Crystal; System; Theory; Remark; Weight of the assigned motion in the band [%]
low-cristobalite SiO2(101) (single-silanol coverage: 4.9 nm⁻²); "band of the skeletal bend at N bonded to two C and Hf (mixed with the Hf-N stretch of N bonded to two C and Hf; rock of CH3 bonded to N; one mode per cell) at the reacting site before the step O-Hf(C5H5)(NMe2)2* → O-HfH(C5H5)(NMe2)* + MeN=CH2 (earlier: HfCp(NMe2)3 binds at O-H and loses NMe2 as HNMe2), A_cell = 1.6 nm²"; r²SCAN+rVV10; -; 36
clean Si(001)-(2×1) surface; "band of the antisymmetric deformation of SiH3 bonded to Si (mixed with the scissor of SiH2 bonded to C and Si; 2 modes per cell) at the reacting site after the step Si2H6(g) → Si2H5* + H* (at the two atoms of one dimer (bare Si and bare C)), A_cell = 2.4 nm²"; r²SCAN+rVV10; the product may have lower forms; 76